{"formula": "the reaction Ni(acac)2* → Ni(CH3C(O)CHC(CH2)O)(acac)* + H* on Ni/Si-terminated NiSi(111) precovered with 2.6 N(CH3)2 per nm²", "case": "1.54 nm² cell, acac: acetylacetonate", "xc": "optB88-vdW//rev-vdW-DF2", "remark": "the same calculation in rev-vdW-DF2 missed its lab check on clean surfaces' barriers; the layer rearranges into a higher form than its reference, and a lower one may exist; an adsorbed state may be short-lived; a lower path, on which other bonds change too, may exist; only an estimate, as no saddle converged", "E_a from the adsorbed reactant [eV]": 1.72}
{"formula": "α-cristobalite SiO2(101) with 4.9 single silanols per nm²", "case": "reaction O-H* + AlH3(NMe3) → O-AlH2(NMe3)* + H2 (first ligand exchange), 1.63 nm² cell", "xc": "r2SCAN+rVV10", "remark": "not checked against measurements", "E_ads before reaction (negative = bound) [eV]": -0.78, "reaction energy after byproduct desorption, relative to the separated reactants [eV]": -2.03, "reaction energy at the best site found, after byproduct desorption and relative to the separated reactants [eV]": -2.16, "reaction energy from isolated reactants to adsorbed products (before desorption) [eV]": -2.10, "gaseous product desorption energy [eV]": 0.07}
{"formula": "Al3Sc", "sg": "Pm-3m", "case": "beryllium dopant on an aluminum site, rich limits from the elemental reference phases or the onset of spontaneous vacancy formation, neglecting secondary compound phases", "xc": "PBEsol on r2SCAN geometries", "remark": "not checked against measurements", "solution energy of Be under Al-rich conditions, relative to bulk Be [eV]": 0.71, "solution energy of Be under Sc-rich conditions, relative to bulk Be [eV]": 0.07}
{"formula": "A-La2O3", "case": "carbon dopant on an oxygen site, spin-polarized, total moment 0 μB at charge state +6 and 1 μB at charge state +5, not the lowest-energy structure but a metastable one at charge state +5", "xc": "DD-r2SCAN", "remark": "it has rearranged away from the named sites; one charge is never the lowest (negative U); an unsure charge correction; one vibration describes it poorly; such barriers missed their lab check, and real ones can be far lower", "Marcus barrier for conduction-band electron capture by the +6 charge state [eV]": 0.41}
{"formula": "cubic BN", "case": "boron vacancy neighboring a sulfur dopant on a nitrogen site, charge -1, spin 1/2, about C3v symmetry, nucleus: B with 4 N at 1.51 to 1.60 Å, 3.52 Å from the atom with the most spin, mean of 3 alike", "xc": "DFT-HSE06", "boron-11 quadrupole coupling constant (QCC) [MHz]": -0.80, "η_Q": 0.34, "∫(ρ↑ − ρ↓) dV over the atom's Voronoi cell [electrons]": 0.007, "p contribution to the site's PAW-sphere spin magnetisation [electrons]": 0.002}
{"formula": "anatase cell of 16 TiO2 units with 4 of its Ti sites occupied by P and 1 left vacant", "case": "lowest in energy of the arrangements tried, cell shape and volume relaxed, space group P1, parent anatase cell axes with a ≤ b", "xc": "PBEsol on r2SCAN+rVV10 geometries", "remark": "not checked against measurements", "⟨Z*_aa⟩ of Ti [e]": 6.08, "average Born dynamical charge of Ti along b [e]": 5.02, "average Born effective charge of Ti along the c axis [e]": 5.04, "⟨Z*_aa⟩ of P [e]": 4.16, "average Born dynamical charge of P along b [e]": 4.51, "average Born effective charge of P along the c axis [e]": 3.53}
{"formula": "gaseous Sb(SH)2", "case": "name: bis(sulfanyl)antimony", "xc": "binary-encounter-Bethe (BEB) theory on G0W0 levels//ωB97X-D3(BJ)", "remark": "not checked against measurements", "Maxwellian-averaged ionization rate coefficient at an electron temperature of 2 eV [m³/s]": 9.6e-16, "Maxwellian-averaged ionization rate coefficient at an electron temperature of 3 eV [m³/s]": 5.9e-15, "Maxwellian-averaged ionization rate coefficient at an electron temperature of 5 eV [m³/s]": 3e-14, "Maxwellian-averaged ionization rate coefficient at an electron temperature of 10 eV [m³/s]": 1.3e-13}
{"formula": "a single Rh adatom on Au(100)", "xc": "r2SCAN+rVV10", "remark": "this method missed its lab check on barriers; the adatom is metastable, as it's lower once it enters or rearranges the surface; functionals disagree on its spin", "minimum activation energy for surface diffusion by hopping [eV]": 1.109, "adatom–substrate atom exchange barrier [eV]": 0.286}
{"formula": "sapphire (Al2O3)", "case": "tungsten interstitial, net spin moment: 0 μB for charge 0, 1 μB for charge -1", "xc": "DFT-r2SCAN", "remark": "one charge is never the lowest (negative U); this method missed its lab check", "acceptor ionization energy (-/0) [eV]": 6.55, "E_c − ε(-/0) [eV]": 0.60}
{"formula": "H2O adsorbed on (0001)-oriented ruthenium after prior adsorption of 1.9 C₅H₅ groups per nm²", "case": "slab area 1.59 × 10⁻¹⁴ cm² per cell", "xc": "RPBE//rev-vdW-DF2", "remark": "the same calculation in rev-vdW-DF2 missed its lab check on clean surfaces", "surface binding energy of the adsorbate, E_b (negative if bound) [eV]": 0.02}
{"formula": "clean cubic TaN(100) in a distorted geometry", "case": "Si atom (bonded to H and 3 Cl, and to Ta of the surface) of intact adsorbed SiHCl3, adsorbate coverage of 0.65 per nm²", "xc": "r2SCAN ΔSCF on r2SCAN+rVV10 geometries", "remark": "not checked against measurements; the thin slab distorts; the surface is metastable, as it has a lower form; partly dissociated, with a bond stretched by over 18%; the slab is probably too thin, so it may be 0.4 eV off; at best metastable, as a reacted form is lower", "ΔBE(Si 2p3/2) vs. Si bonded to H and 3 Cl in SiHCl3(g) (adsorbate-free surface work function added) [eV]": -5.00, "initial-state part of the Si 2p3/2 shift (relative to Si bonded to H and 3 Cl in gaseous SiHCl3, after adding the adsorbate-free surface's work function) [eV]": -1.76, "final-state (screening) part of the Si 2p3/2 shift (relative to Si bonded to H and 3 Cl in gaseous SiHCl3, after adding the adsorbate-free surface's work function) [eV]": -3.24}
{"formula": "gaseous MoO2H(iPr-amd)", "case": "name: (N,N'-diisopropylacetamidinato)hydridodioxomolybdenum", "xc": "B2GP-PLYP-D3(BJ)//ωB97X-D3(BJ)", "remark": "not checked against measurements", "VIE [eV]": 8.44, "IE_ad (rearranged cation structure) [eV]": 6.48, "EA_ad [eV]": 0.79, "vertical detachment energy of the anion [eV]": 1.84}